Simulation summary

| crystal | case | method | remark | core-level O 1s binding-energy shift (relative to its element's mean in the defect-free film) [eV] |
|---|---|---|---|---|
| low-density a-InGaZnO₄ model with ρ = 5.53 g·cm⁻³ | O atom (neighbours Ga at 1.82 Å (which has 5 O), Ga at 1.88 Å (5 O), Zn at 1.92 Å (4 O); 3.46 Å from the defect) at interstitial H (charge -1; as H on metal; nearest metals In at 1.9 Å, In at 2.3 Å, Ga at 3.2 Å, In at 3.2 Å and In at 3.3 Å) | LAK ΔSCF on r2SCAN geometries | not checked against measurements; a learned potential made the glass; usually not the lowest form at this charge; without the cell's charged background, about 0.2 eV higher per unit of positive charge | 0.01 |